Computed values

Q: What does r2SCAN give for Y2FeCo3Si4 (space group P-4m2)?
A: The calculated energy band gap is 0.00 eV.

Task: estimate the HSE06 result for Na2GeOS2 (space group Cmc2_1).
Answer: calculated min. direct gap 4.09 eV and bandgap calculated with spin–orbit coupling (SOC) 3.68 eV